## CuCd2MgO4 in #65
PBEsol results
remark: doubtful: the cell and its end members may not have kept one structure
mixing enthalpy with respect to Cmmm MgCd3O4 and Cmmm MgCu3O4: 61.53 meV atom⁻¹